Simulation summary

Task: estimate the PBEsol result for the PtCuSn2(010) surface [Pnnm] (14.1 Å slab).
Answer: mean distance to the nearest neighbour 2.626 Å, distance between the film's outermost nuclei 12.66 Å and shortest distance between two atoms 2.577 Å

Q: What does PBEsol give for the MgScSe2I(100) surface [I-4m2] (8.5 Å slab)?
A: The mean distance to the nearest neighbour is 2.635 Å, the distance between the film's outermost nuclei is 6.874 Å and the shortest distance between two atoms is 2.447 Å.

Task: estimate the PBE result for the ordered Hf0.5Ti0.5O2(010) surface [P2_1/m] (3.6 Å slab).
Answer: mean distance to the nearest neighbour 1.875 Å, distance between the film's outermost nuclei 2.587 Å and shortest distance between two atoms 1.807 Å

Q: What does PBEsol give for the MoSi3C4(11-20) surface [P3m1] (6.2 Å slab)?
A: The mean distance to the nearest neighbour is 1.831 Å, the distance between the film's outermost nuclei is 4.950 Å and the shortest distance between two atoms is 1.761 Å.